- O interstitial in 2:1:3 (In:Ga:Zn) amorphous In-Ga-Zn oxide, charge 0, as a peroxide ion, with O bonded to Zn at 2.01 Å, Zn at 2.01 Å, Zn at 2.05 Å, and O bonded to Zn at 1.92 Å, In at 2.20 Å: r²SCAN (remark: a learned potential made the glass) oxygen–oxygen bond length 1.478 Å, highest harmonic vibrational frequency of the defect atoms (host fixed) 872 cm^-1, average Bader charge of those O atoms -0.71 e
- interstitially incorporated O2 molecule in amorphous indium-zinc oxide (In:Zn molar ratio of 5:1), charge -1, as a superoxide ion, with O bonded to In at 2.52 Å, and O bonded to In at 2.33 Å, In at 2.34 Å, In at 2.51 Å: r²SCAN (remark: a learned potential made the glass) oxygen–oxygen bond length 1.340 Å, highest harmonic vibrational frequency of the defect atoms (host fixed) 1076 cm^-1, average Bader charge of those O atoms -0.44 e